{"compound": "Mn2GeSe4", "space_group": "I-42m", "method": "r2SCAN", "largest altermagnetic splitting [eV]": 0.27, "lead of the best altermagnetic order over the best other [meV per magnetic atom]": 5.8}
{"compound": "Ba3LaCu3NiO8", "space_group": "C2/c", "method": "r2SCAN", "largest altermagnetic splitting [eV]": 0.29, "mean altermagnetic splitting [eV]": 0.030}
{"compound": "MnSeS", "space_group": "Pmn2_1", "method": "r2SCAN", "largest altermagnetic splitting [eV]": 0.39, "mean altermagnetic splitting [eV]": 0.075, "lead of the best altermagnetic order over the best other [meV per magnetic atom]": 20.3}
{"compound": "CdMnCl4", "space_group": "Fdd2", "method": "r2SCAN+U", "largest altermagnetic splitting [eV]": 0.43, "mean altermagnetic splitting [eV]": 0.043, "lead of the best altermagnetic order over the best other [meV per magnetic atom]": 2.3}
{"compound": "MgMn4Te5", "space_group": "I-4", "method": "r2SCAN+rVV10", "largest altermagnetic splitting [eV]": 0.23, "mean altermagnetic splitting [eV]": 0.054, "lead of the best altermagnetic order over the best other [meV per magnetic atom]": 2.4}
{"compound": "Dy2CoRuO6", "space_group": "P2_1/c", "method": "r2SCAN", "largest altermagnetic splitting [eV]": 0.29, "mean altermagnetic splitting [eV]": 0.041, "lead of the best altermagnetic order over the best other [meV per magnetic atom]": 0.0}
{"compound": "AgMnF3", "space_group": "R-3c", "method": "r2SCAN", "largest altermagnetic splitting [eV]": 0.03, "lead of the best altermagnetic order over the best other [meV per magnetic atom]": 13.1}
{"compound": "KTaVCl7", "space_group": "P42/mmc", "method": "r2SCAN+rVV10", "largest altermagnetic splitting [eV]": 0.22, "mean altermagnetic splitting [eV]": 0.040, "lead of the best altermagnetic order over the best other [meV per magnetic atom]": 18.8}